formula & symmetry & case & functional & remark & result \\
\hline
(110)-oriented Hf3TaFe4 surface & P4/mmm & thickness t = 10.9 Å & r²SCAN & - & surface energy per unit area 2.27 J m⁻² \\
BaLaAgS3 & Cmcm & Br substitutional on S (5-fold site), 1/18 substitution & TM & - & computed maximum gap around the Fermi energy 1.815 eV; computed energy gap between occupied and unoccupied states 0.000 eV \\
MgPd5Ga2 & Fmmm & - & SG4 & - & electronic density of states near the Fermi level (within about 0.4 eV) 0.359 states/eV per atom \\
ordered VSe0.25S0.75 & Pm & - & PBEsol+DMFT & - & maximum long-time d-shell magnetic moment in the paramagnetic phase 0.526 μ_B; max. instantaneous d moment 1.936 μ_B; m*/m_band 1.536 \\
(0001)-oriented Y2Pd6B surface & R-3m & thickness t = 9.3 Å & HSE12s & doubtful: it includes the strain energy of another functional's geometry & surface energy per unit area 1.31 J m⁻² \\
NaAlSnPbO6 & R3 & - & HSE06 & - & heat of formation -1.80 eV/atom \\
(10-10)-oriented KFeMo2O8 surface & P-3m1 & thickness t = 14.8 Å & HSE06 & - & valence band maximum below the vacuum level 6.45 eV \\
(100)-oriented Ti4TaN4 surface & I4/m & thickness t = 10.0 Å & r²SCAN & - & surface energy per unit area 2.46 J m⁻² \\
(0001)-oriented Sc4Ir2Rh surface & R-3m & thickness t = 14.6 Å & r2SCAN+rVV10 & - & surface energy per unit area 1.35 J m⁻² \\
(010)-oriented CuAlSSe surface & Cc & thickness t = 11.5 Å & PBEsol & - & computed bandgap energy 1.46 eV \\
HfZr3Ti4N4 & Pm & - & vdW-DF3-opt2 & - & electronic density of states near the Fermi level (within about 0.4 eV) 0.547 states/eV per atom \\
Sr2BiF2 & - & (101) slab, film thickness ~8 Å, plane indexed on the ordered lattice & PBEsol & - & electronic density of states near the Fermi level (within about 0.2 eV) 0.266 states/eV per atom \\
Ta2Mn3Ge & P6_3/mmc & neutral Ta vacancy, 36-site supercell & r²SCAN & - & average outward breathing displacement of the defect's nearest neighbours -0.005 angstrom; maximum change in position of a host atom 0.053 angstrom \\
Mg3Zn5S5Te3 & P3m1 & As substitutional on S (site 5 of 5), 1/15 substitution & LDA & - & computed maximum gap around the Fermi energy 0.750 eV; computed energy gap between occupied and unoccupied states 0.000 eV \\
InNiSb & F-43m & (110) surface, 6.6 Å film & PBEsol & - & electronic density of states near the Fermi level (within about 0.2 eV) 0.657 states/eV per atom \\
Cd2Hg2SSe3 & P3m1 & - & Stillinger-Weber (force field) & - & mean atomic volume 27.1 Å^3/atom \\
Ca5Pb3 & P6_3/mcm & Ga substitutional on Pb, 1/12 substitution & r²SCAN & - & a 9.402 angstrom; lattice parameter c 6.879 angstrom; average distance from the dopant site to its 11 nearest neighbors 3.447 angstrom; volumetric strain based on volume per atom -0.710 % \\
V11Fe & C2/m & neutral vanadium vacancy (site 2 of 5), 24-site supercell & r²SCAN & - & electronic density of states near the Fermi level (within about 0.4 eV) 1.275 states/eV per atom \\
ordered PuSe0.5S0.5 & P4/mmm & - & r²SCAN & - & mean atomic volume 24.6 Å^3/atom \\
LaYPdCu & F-43m & - & PBEsol & - & mean atomic volume 22.1 Å^3/atom \\
ZrRhAs & Pnma & - & MACE-MPA-0 (machine-learned potential) & - & mean atomic volume 16.8 Å^3/atom \\
(100)-oriented TbNi2B2C surface & I4/mmm & thickness t = 3.5 Å & PBEsol & - & net magnetization 0.98 μ_B/atom \\
LiH3NI & P21 & neutral H vacancy (site 2 of 3), 48-atom cell & HSE06+D3(BJ) & - & computed energy gap between occupied and unoccupied states 2.746 eV; total magnetic moment per cell 1 μ_B; largest on-site spin moment 0.311 μ_B \\
(100)-oriented ScPtIn2 surface & I4/mmm & thickness t = 11.2 Å & HSE06 & doubtful: it includes the strain energy of another functional's geometry & surface energy per unit area 0.96 J m⁻² \\